Computed values

crystal & space group & case & functional & relative change in the (001) interplanar spacing [%] \\
\hline
La2Zn2AsSbO2 & P4mm & +1.6% biaxial strain in the (001) plane & HSE & -1.432 \\